{"compound": "extra O atom at an interstitial site near the amorphous HfO2/amorphous In2O3 interface", "system": "0.0 Å from interface 1 inside amorphous HfO2, coordinated by 1 Hf + 2 O in the +2 charge state and by 2 Hf + 1 In in the -2 state", "method": "HSE06", "remark": "one site in one model; this method missed its lab check", "a_iso (17O, atom with the most spin, q = -1) [MHz]": -51.1}